Calculated properties

1. TiBi [P2<sub>1</sub>3]: PBEsol volume 21 Å³ per atom
2. SnSi<sub>3</sub>C<sub>2</sub>Ge<sub>2</sub> [Cm], at 3 GPa: PET-OMat-S (machine-learned potential) volume 16 Å³ per atom